Calculated properties

According to PBEsol, a Se dopant on an O site (SeO) in tetragonal rutile SnO₂ (uncharged defect, selenium relaxed away from the ideal site) has an on-site force constant of Se (softest direction) of 7.6 eV/Å², an on-site force constant of Se (intermediate direction) of 15.0 eV/Å² and an on-site force constant of Se (stiffest direction) of 28.5 eV/Å².